Q: What does RPBE give for Ni migration along the Σ5 (310)[001] symmetric tilt grain boundary in fcc Rh (remark: the same calculation in r2SCAN missed its lab check)?
A: The energy of the substitutional Ni above the most stable state of Ni there is 0.00 eV and the energy of the Ni interstitial or interstitialcy above the most stable state of Ni there is 0.39 eV.